Simulation summary

Compound, Symmetry, Theory, Remark, top zone-centre optical mode [cm-1]
LiRuC2O6, R-3, PET-OMat-S (machine-learned potential), without LO-TO splitting, 1333